hybrid DFT (HSE06) run on interstitial H near the interface of Si4O5N2 on Si(001), 1.3 Å into the Si from interface 1, bonded to 1 Si at charge +1, bonded to 1 Si at charge -1 (remark: one site in one model; one charge is only metastable; includes a wider rearrangement of the stack; a lower state of another sort isn't counted; not converged with the cell's size; its depth differs with its charge; this method missed its lab check; includes rebonding) finished: mass-weighted displacement ΔQ between charge states 0 and -1 = 10.4 amu^½ Å
DD-r2SCAN run on zinc-blende SiGe in F-43m, Rh on Si's site, an ordered alloy, net spin 1 μB at charge 0 and 0 μB at charge -1 (remark: the same atoms are lower as another defect) finished: mass-weighted displacement ΔQ between charge states 0 and -1 = 3.12 amu^½ Å, largest shift in atomic position between the relaxed 0 and -1 charge states = 0.16 Å
DD-r2SCAN run on monoclinic HfO2 in P21/c, substitutional aluminum impurity at the hafnium site, net spin 1 μB at charge 0 and 0 μB at charge -1 (remark: the same atoms are lower as another defect) finished: mass-weighted displacement ΔQ between charge states 0 and -1 = 3.51 amu^½ Å, largest shift in atomic position between the relaxed 0 and -1 charge states = 0.24 Å
HISS run on Si, hydrogen–carbon defect pair (H_i–C_i), net spin 0 μB at charge +1 and 1 μB at charge 0 finished: mass-weighted displacement ΔQ between charge states +1 and 0 = 1.81 amu^½ Å, largest shift in atomic position between the relaxed +1 and 0 charge states = 0.31 Å
DD-r2SCAN run on β-Si3N4, titanium interstitial defect, net spin 1 μB at charge -1 and 0 μB at charge -2 (remark: one charge is never the lowest (negative U)) finished: mass-weighted displacement ΔQ between charge states -1 and -2 = 2.20 amu^½ Å, largest shift in atomic position between the relaxed -1 and -2 charge states = 0.21 Å
DFT (r2SCAN) run on diamond-cubic Ge in Fd-3m, Co on Ge's site, net spin 1 μB at charge 0 and 2 μB at charge -1 (remark: may be a broken-symmetry spin state; depends on the cell's size) finished: mass-weighted displacement ΔQ between charge states 0 and -1 = 1.52 amu^½ Å, largest shift in atomic position between the relaxed 0 and -1 charge states = 0.05 Å
DFT (r2SCAN) run on ordered Hf0.5Zr0.5O2 in Pc, substitutional platinum impurity at the hafnium site, net spin 1 μB at charge -5 and 0 μB at charge -6 (remark: it has rearranged away from the named sites; one charge is never the lowest (negative U); an unsure charge correction) finished: mass-weighted displacement ΔQ between charge states -5 and -6 = 3.53 amu^½ Å, largest shift in atomic position between the relaxed -5 and -6 charge states = 0.19 Å
hybrid DFT (HSE06) run on alpha-quartz SiO2 in P3221, Mg on Si's site, net spin 1 μB at charge +1 and 0 μB at charge 0 (remark: it has rearranged away from the named sites; the same atoms are lower as another defect) finished: mass-weighted displacement ΔQ between charge states +1 and 0 = 3.32 amu^½ Å, largest shift in atomic position between the relaxed +1 and 0 charge states = 0.39 Å